{"formula": "UNi4In", "sg": "F-43m", "case": "Pb substituting for In, 1 in 4", "xc": "DFT-r2SCAN", "remark": "doubtful: the cells may be in different spin or electronic states, so their differences needn't come from the stated change", "spin polarisation near the Fermi level [%]": 46.36, "net spin moment of the cell [μB]": 1.679}